According to optB88-vdW//r2SCAN+rVV10, the reaction [C5H14NSi]* + Al(iBu)3 → iBu* + [C5H14NSi]Al(iBu)2* (Al(iBu)3 = triisobutylaluminium) at a full inhibitor layer of (dimethylamino)trimethylsilane (bound by SiMe3(NMe2) → SiC5H14N* + ½ H2; 2.0 per nm²) on clean W(110) surface (1.48 nm² cell) (remark: not checked against measurements) has a TS energy relative to separated reactants of 1.80 eV, an activation barrier from the adsorbed state of 2.85 eV and a final-state energy with products adsorbed, relative to reactants at infinite separation of 0.55 eV.
According to optB88-vdW//r2SCAN+rVV10, the reaction O-H* + HfCl4 → O-HfCl3* + HCl at a full inhibitor layer of butyltrihydroxysilane (bound by Si(nBu)(OH)3 + OH* → SiC4H11O3* + H2O; 4.2 per nm²), less one molecule per cell, on amorphous HfO₂ with 6.7 OH/nm² (1.19 nm² cell) (remark: not checked against measurements; from a constrained structure, not a true saddle; one patch of a glass that a learned potential made; the reference layer relaxed to a lower form) has a TS energy relative to separated reactants of -0.31 eV, an activation barrier from the adsorbed state of 1.32 eV and a TS energy on the inhibited surface relative to that on the uninhibited surface, each at its best site of 1.18 eV.